methylated a-SiO2 (SiOCH model) with 2.8 Si-CH3 and 1.4 OH per nm², Mo(CO)6 adsorbed, 1.45 nm² periodic slab model; transition-state theory on r²SCAN+rVV10 (remark: not checked against measurements; one patch of a glass that a learned potential made; the slab may have a lower form); Arrhenius activation energy of molecular desorption (250 °C): 0.49 eV; log10 of the prefactor of molecular desorption in s⁻¹ (250 °C): 16.9; log10 of the rate constant of molecular desorption in s⁻¹ (150 °C): 11.0; log10 of the rate constant of molecular desorption in s⁻¹ (250 °C): 12.1; log10 of the rate constant of molecular desorption in s⁻¹ (350 °C): 12.9